Simulation summary

With DD-r2SCAN, we obtain for a Ti dopant on a Si site (Ti_{Si}) in β-Si3N4 (P6_3/m) (M_tot = 0 μ_B at q = 0, M_tot = 1 μ_B at q = -1) a (0/−) level relative to the valence band maximum of 4.00 eV and a (0/−) level's depth below the conduction band minimum of 2.95 eV.